Calculated properties

DFT-LDA gives VFeCoAg (Pmmm) (remark: doubtful) a density of electronic states g(E) within roughly 0.2 eV on either side of the Fermi level of 0.799 states/eV per atom, a mean Fermi velocity ⟨v$_{F}$⟩ of 2.004 10⁵ m/s, a spin polarization P close to the Fermi level of -80.78 %, a maximum site-projected spin moment of 1.286 μ_B, an E$_{MCA}$ (positive: easy axis, negative: easy plane) of 0.002 meV per atom and a magneto-crystalline anisotropy energy (MAE) per volume (positive values favour an easy axis) of 0.030 MJ/m³.
WC predicts that Li$_{3}$MoO$_{3}$H$_{3}$ (R3) (remark: doubtful) has a reciprocal of the direction-averaged inverse hole effective mass of 3.218 mₑ.